First-principles data

When H at the Σ3 (111)[1-10] symmetric tilt grain boundary in bcc W (interstitial, 1.44 solute atoms per nm²) is calculated with r2SCAN meta-GGA, the shortest H–W interatomic distance is 2.00 angstrom, the Bader-analysis charge state of the hydrogen solute (negative = electrons gained) is -0.44 e and the GB expansion along the plane normal, referenced to the clean GB is 0.02 angstrom.